{"compound": "Mg12PtIn3", "space_group": "P4/mmm", "method": "r²SCAN", "avg. Bader vol. (Mg) [Å3]": 9.8, "avg. Bader vol. (Pt) [Å3]": 58.6, "avg. Bader vol. (In) [Å3]": 53.2}
{"compound": "SrNi4Al8", "space_group": "I4/mmm", "method": "r²SCAN", "avg. Bader vol. (Sr) [Å3]": 16.1, "avg. Bader vol. (Ni) [Å3]": 19.7, "avg. Bader vol. (Al) [Å3]": 11.9}
{"compound": "CuInMo2O8", "space_group": "C2/c", "method": "r²SCAN", "avg. Bader vol. (Cu) [Å3]": 9.8, "avg. Bader vol. (In) [Å3]": 11.5, "avg. Bader vol. (Mo) [Å3]": 8.9, "avg. Bader vol. (O) [Å3]": 12.2}
{"compound": "CaYbNBr", "space_group": "R3m", "method": "r²SCAN", "avg. Bader vol. (Ca) [Å3]": 13.2, "avg. Bader vol. (Yb) [Å3]": 16.1, "avg. Bader vol. (N) [Å3]": 19.2, "avg. Bader vol. (Br) [Å3]": 30.9}
{"compound": "Cu4Au3Ga", "space_group": "Immm", "method": "r²SCAN", "avg. Bader vol. (Cu) [Å3]": 11.4, "avg. Bader vol. (Au) [Å3]": 18.7, "avg. Bader vol. (Ga) [Å3]": 12.2}
{"compound": "Zr2AlB2", "space_group": "Cmmm", "method": "r²SCAN", "avg. Bader vol. (Zr) [Å3]": 13.8, "avg. Bader vol. (Al) [Å3]": 16.7, "avg. Bader vol. (B) [Å3]": 12.0}
{"compound": "Zr3AuC2", "space_group": "P63/mmc", "method": "r²SCAN", "avg. Bader vol. (Zr) [Å3]": 12.7, "avg. Bader vol. (Au) [Å3]": 26.5, "avg. Bader vol. (C) [Å3]": 14.8}
{"compound": "Sr2PdCu3Ge4", "space_group": "P-4m2", "method": "r²SCAN", "avg. Bader vol. (Sr) [Å3]": 17.9, "avg. Bader vol. (Pd) [Å3]": 20.6, "avg. Bader vol. (Cu) [Å3]": 16.1, "avg. Bader vol. (Ge) [Å3]": 20.8}
{"compound": "Zr2TiZnC", "space_group": "P4/mmm", "method": "r²SCAN", "avg. Bader vol. (Zr) [Å3]": 15.9, "avg. Bader vol. (Ti) [Å3]": 12.7, "avg. Bader vol. (Zn) [Å3]": 25.6, "avg. Bader vol. (C) [Å3]": 14.8}
{"compound": "La2Rh3", "space_group": "Cmce", "method": "r²SCAN", "avg. Bader vol. (La) [Å3]": 21.1, "avg. Bader vol. (Rh) [Å3]": 21.3}
{"compound": "LiPSe2", "space_group": "Cc", "method": "r²SCAN", "avg. Bader vol. (Li) [Å3]": 4.0, "avg. Bader vol. (P) [Å3]": 19.5, "avg. Bader vol. (Se) [Å3]": 32.1}
{"compound": "YAuOTe", "space_group": "P4/nmm", "method": "r²SCAN", "avg. Bader vol. (Y) [Å3]": 14.1, "avg. Bader vol. (Au) [Å3]": 20.9, "avg. Bader vol. (O) [Å3]": 13.4, "avg. Bader vol. (Te) [Å3]": 33.0}
{"compound": "TiPd14In", "space_group": "P4/mmm", "method": "r²SCAN", "avg. Bader vol. (Ti) [Å3]": 9.5, "avg. Bader vol. (Pd) [Å3]": 15.7, "avg. Bader vol. (In) [Å3]": 13.8}
{"compound": "SrCaTi2O6", "space_group": "Cmcm", "method": "r²SCAN", "avg. Bader vol. (Sr) [Å3]": 14.9, "avg. Bader vol. (Ca) [Å3]": 11.8, "avg. Bader vol. (Ti) [Å3]": 6.7, "avg. Bader vol. (O) [Å3]": 12.6}
{"compound": "Sc3Ni2Al7", "space_group": "R-3m", "method": "r²SCAN", "avg. Bader vol. (Sc) [Å3]": 12.5, "avg. Bader vol. (Ni) [Å3]": 27.0, "avg. Bader vol. (Al) [Å3]": 15.0}
{"compound": "C10H5FN2", "space_group": "P-1", "method": "r2SCAN+rVV10", "avg. Bader vol. (C) [Å3]": 10.1, "avg. Bader vol. (H) [Å3]": 5.9, "avg. Bader vol. (N) [Å3]": 22.1, "avg. Bader vol. (F) [Å3]": 16.8}
{"compound": "MnRuRhSb", "space_group": "F-43m", "method": "r²SCAN", "avg. Bader vol. (Mn) [Å3]": 10.5, "avg. Bader vol. (Ru) [Å3]": 16.9, "avg. Bader vol. (Rh) [Å3]": 16.8, "avg. Bader vol. (Sb) [Å3]": 16.6}
{"compound": "VCr2PtN", "space_group": "P4/mmm", "method": "r²SCAN", "avg. Bader vol. (V) [Å3]": 9.2, "avg. Bader vol. (Cr) [Å3]": 9.7, "avg. Bader vol. (Pt) [Å3]": 22.7, "avg. Bader vol. (N) [Å3]": 9.1}
{"compound": "Mg8Zn2Ga", "space_group": "C2/m", "method": "r²SCAN", "avg. Bader vol. (Mg) [Å3]": 9.0, "avg. Bader vol. (Zn) [Å3]": 49.0, "avg. Bader vol. (Ga) [Å3]": 50.0}
{"compound": "Y6Ge2PS3", "space_group": "C2/m", "method": "r²SCAN", "avg. Bader vol. (Y) [Å3]": 15.6, "avg. Bader vol. (Ge) [Å3]": 33.0, "avg. Bader vol. (P) [Å3]": 30.8, "avg. Bader vol. (S) [Å3]": 29.1}
{"compound": "Sr2InO3F", "space_group": "P4/nmm", "method": "r²SCAN", "avg. Bader vol. (Sr) [Å3]": 17.8, "avg. Bader vol. (In) [Å3]": 11.2, "avg. Bader vol. (O) [Å3]": 15.3, "avg. Bader vol. (F) [Å3]": 17.5}
{"compound": "Cr4ZnGaN2", "space_group": "P-6m2", "method": "r²SCAN", "avg. Bader vol. (Cr) [Å3]": 10.2, "avg. Bader vol. (Zn) [Å3]": 16.2, "avg. Bader vol. (Ga) [Å3]": 16.8, "avg. Bader vol. (N) [Å3]": 9.6}
{"compound": "Sr3GeP4", "space_group": "Pnma", "method": "r2SCAN+rVV10", "avg. Bader vol. (Sr) [Å3]": 19.8, "avg. Bader vol. (Ge) [Å3]": 16.6, "avg. Bader vol. (P) [Å3]": 30.8}
{"compound": "CrP3O9", "space_group": "P21/c", "method": "r2SCAN+U", "avg. Bader vol. (Cr) [Å3]": 7.5, "avg. Bader vol. (P) [Å3]": 2.9, "avg. Bader vol. (O) [Å3]": 16.3}